DFT results

An O atom (bonded to 1 In and 3 Zn; to 1 In and 2 Zn without the defect; 2.89 Å from the defect) at interstitial H (charge -1; as a hydroxyl; nearest metals Zn at 2.2 Å, Zn at 2.4 Å, In at 2.8 Å, Ga at 2.9 Å and Zn at 3.1 Å) in amorphous form of InGaZnO$_{4}$ was studied in HSE06 on r2SCAN geometries (remark: such values missed their lab check; a learned potential made the glass; metals trap two of the electrons, and in HSE06 such forms are almost never as stable as charge +1; includes a lasting rearrangement of the glass; the sign means little, as η is near 1), where its ¹⁷O C_Q equals 2.40 MHz.